Calculated properties

B–O bond cleavage in BF<sub>2</sub>-OSi(OH)<sub>3</sub> (a borosilicate glass cluster model) by H<sub>3</sub>PO<sub>4</sub> in aqueous solution, 3 additional explicit H₂O, etchant at 1 mol L⁻¹, associative reaction path; ωB97M-V/C-PCM//B3LYP-D4 (remark: this method missed its lab check; rough, as its top isn't a saddle); Gibbs free energy of activation ΔG‡ at 25 °C for the greatest climb from the reactants or any previously reached minimum: 77.3 kJ mol⁻¹; log10 k (Eyring, per bond, k in s⁻¹, 25 °C, 1 M etchant): -0.8